First-principles data

Formula; System; Theory; Remark; Electric quadrupole coupling constant C_Q of the O-17 nucleus [MHz]
InGaZnO4 in a low-density amorphous state at 5.53 g/cm³; O atom (bonded to 1 In and 2 Ga at 1.81 to 2.14 Å), undefected host, quenched structure no. 1; LAK on r²SCAN geometries; "such values missed their lab check; a learned potential made the glass"; 4.21